B4 Al0.75Sc0.25N with 4.17% cation deficiency and 4.17% nitrogen deficiency in the form of charge-compensating vacancies (stress-free, one quasi-random Al34Sc12N46 cell, single domain) was studied in DFT-r2SCAN, where its d33 piezoelectric coefficient equals 25.4 pm/V, its d31 piezoelectric coefficient equals -7.7 pm/V, its d15 piezoelectric coefficient equals -1.7 pm/V and its d33,f (clamped film, along c) equals 15.82 pm/V.
Within DFT-HSE06, wurtzite AlN with 4.17% Ca and 2.08% Ta on the cation sublattice (stress-free, one quasi-random Al45Ca2TaN48 cell, single domain) (remark: the same calculation in r2SCAN+rVV10 missed its lab check) is found to have a d33 piezoelectric coefficient of 6.7 pm/V, a d31 piezoelectric coefficient of -2.7 pm/V, a d15 piezoelectric coefficient of -2.9 pm/V and a d33,f (clamped film, along c) of 4.83 pm/V.
Within DFT-HSE06, wurtzite Al0.67Sc0.33N with 4.17% Zn and 4.17% Ti on the cation sublattice (stress-free, one quasi-random Al28Sc16Ti2Zn2N48 cell, single domain) (remark: the same calculation in r2SCAN+rVV10 missed its lab check) is found to have a d33 piezoelectric coefficient of 27.0 pm/V, a d31 piezoelectric coefficient of -9.5 pm/V, a d15 piezoelectric coefficient of -2.1 pm/V and a d33,f (clamped film, along c) of 13.84 pm/V.
Within DFT-HSE06, ZrO2 in the polar orthorhombic Pca2_1 structure with Al replacing 3.12% and Gd replacing 3.12% of the cations, charge-balanced by vacancies on 1.56% of the O sites (stress-free, one quasi-random Zr30AlGdO63 cell, single domain, axis 1 the long one and 3 along the polarization as counted from fluorite) (remark: not checked against measurements) is found to have a d33 piezoelectric coefficient of -1.8 pm/V, a d31 piezoelectric coefficient of -5.4 pm/V, a d32 piezoelectric coefficient of -2.0 pm/V, a d15 piezoelectric coefficient of -4.5 pm/V, a d24 piezoelectric coefficient of 9.5 pm/V and a d33,f (clamped film, along c) of -3.75 pm/V.